Computed values

We ran SCAN on In2AlN3 (I-4m2) and found that its cell volume per atom is 14 Å³/atom.